crystal & symmetry & case & method & result \\
\hline
ZrTiSi4 & F222 & - & PBE & DOS within ~0.2 eV of EF 0.347 states/eV per atom \\
1T-HfS2 & P-3m1 & sheet, 2 layers & LDA & hole effective mass mh* harmonically averaged over directions 0.241 mₑ \\
Bi3Sb3Se5S4 & - & sheet & PBE & CBM effective mass 0.14 mₑ \\
LiIn & Pm-3m & neutral Li antisite on the In site, 32-atom supercell & SCAN & DOS within ~0.4 eV of EF 0.291 states/eV per atom \\
CuSnO2 & P4mm & sheet, 3L & LDA & cleavage energy Ecl 0.52 J m⁻² \\
B3NP2 & Imm2 & (100) surface, 6.0 Å film & r2SCAN & ⟨dNN⟩ 1.640 angstrom; distance between the top and bottom atomic planes of the slab 4.901 angstrom; minimum interatomic distance 1.452 angstrom \\
Pd2GeSi & Pmn21 & - & PET-OMat-S (machine-learned potential) & K0 134 GPa \\
Sn2Ge2Se3Te & Pm & - & rSCAN & hole effective mass mh* harmonically averaged over directions 0.270 mₑ \\
perovskite KMgF3 & Pm-3m & - & B3LYP & computed width of the largest electronic gap close to EF 9.842 eV; computed HOMO-LUMO gap 9.842 eV \\
TaIrSi & Pnma & - & PBE & computed energy gap 0.00 eV \\
Cu2As & P4/nmm & P substituting for As, 25% P & r2SCAN+rVV10 & DOS within ~0.4 eV of EF 0.314 states/eV per atom \\
Co2ZrSi2 & I4/mmm & (100) surface, 7.4 Å film & PBEsol & surface formation energy 2.90 J m⁻² \\